DFT-r2SCAN gives Ba2PtCu (space group R3m) an electrical resistivity at 300 K of 35 uOhm cm.
PBEsol with spin–orbit coupling predicts that hexagonal Laves phase MgIr2 has an electrical resistivity at 300 K of 50 uOhm cm.
DFT-PBEsol gives Co3Pt5 (space group P4/mmm) an electrical resistivity at 300 K of 4 uOhm cm.
PBEsol with spin–orbit coupling predicts that L11 PtCu has an electrical resistivity at 300 K of 4 uOhm cm.